DD-r2SCAN predicts that Ta at the Al position (Ta$_{Al}$) in sapphire (aluminum oxide) (total spin moment of 1 μB in the -3 charge state and 0 μB in the -4 charge state, with a metastable structure in the -4 charge state) (remark: one charge is never the lowest (negative U); such values missed their lab check) has a relaxation energy (charge -3, from the geometry of charge -4) of 1.28 eV, a Huang Rhys factor (charge -3, from the geometry of charge -4) of 25, an effective phonon energy (charge -3, along the -3/-4 configuration coordinate) of 42 meV, a relaxation energy (charge -4, from the geometry of charge -3) of 1.22 eV, a Huang Rhys factor (charge -4, from the geometry of charge -3) of 24 and an effective phonon energy (charge -4, along the -3/-4 configuration coordinate) of 41 meV.
DD-r2SCAN gives the vacancy–W complex (V$_{O}$–W$_{Hf}$) in baddeleyite-type hafnia (oxygen site having 3 hafnium neighbours, mean distance 2.08 Å, excess of spin-up over spin-down worth 3 μB at charge -1 and 2 μB at charge -2) (remark: the spin is unsure; such values missed their lab check) a relaxation energy (charge -1, from the geometry of charge -2) of 1.02 eV, a Huang Rhys factor (charge -1, from the geometry of charge -2) of 33, an effective phonon energy (charge -1, along the -1/-2 configuration coordinate) of 25 meV, a relaxation energy (charge -2, from the geometry of charge -1) of 1.05 eV, a Huang Rhys factor (charge -2, from the geometry of charge -1) of 30 and an effective phonon energy (charge -2, along the -1/-2 configuration coordinate) of 29 meV.
DFT-r2SCAN gives a C interstitial (C$_{i}$) in monoclinic zirconium dioxide (total spin moment of 1 μB in the +3 charge state and 0 μB in the +2 charge state, with a metastable structure in the +2 charge state) (remark: one charge is never the lowest (negative U); such values missed their lab check) a relaxation energy (charge +3, from the geometry of charge +2) of 1.70 eV, a Huang Rhys factor (charge +3, from the geometry of charge +2) of 35, an effective phonon energy (charge +3, along the +3/+2 configuration coordinate) of 44 meV, a relaxation energy (charge +2, from the geometry of charge +3) of 1.61 eV, a Huang Rhys factor (charge +2, from the geometry of charge +3) of 31 and an effective phonon energy (charge +2, along the +3/+2 configuration coordinate) of 48 meV.
HISS gives a vacancy of O next to interstitial H in HfZrO4 in Pc (on the O site with 2 Hf + 1 Zr neighbours at a mean 2.11 Å, net spin 1 μB at charge +2 and 0 μB at charge +1, in a metastable form at charge +2) (remark: one charge is never the lowest (negative U); the pair isn't bound at some charges; such values missed their lab check) a relaxation energy (charge +2, from the geometry of charge +1) of 1.28 eV.